[r2SCAN+rVV10] UHSeI (R3m): DOS effective mass m_d* of the conduction band = 2.5 m₀, effective conduction band density of states (300 K) = 1e+20 cm⁻³, energy distance to the next-lowest conduction band with the same spin orientation = 0.77 eV, opposite-spin CB edge relative to the overall CB minimum = 1.30 eV, effective mass of holes = 7.4 m₀, effective hole mass for density of states calculations = 8.7 m₀
[r2SCAN] Pt4YLa2Ge3 (P-4m2): optical reflectivity R at 450 nm = 47 %, optical reflectivity R at 550 nm = 39 %, optical reflectivity R at 633 nm = 43 %, optical reflectivity R at 650 nm = 44 %